Computed values

When Ag8Se [Cmmm] is calculated with r²SCAN, the bulk modulus is 87 GPa.